Computed values

Task: estimate the DFT-r2SCAN result for RaBe₃O₄ (P-62c, No. 190).
Answer: electron effective mass 0.43 m₀